Calculated properties

r2SCAN+D3(BJ) run on Be4I5Br3 (space group P1, #1), external pressure of 1.5 GPa finished: cell volume per atom = 28.6 Å³/atom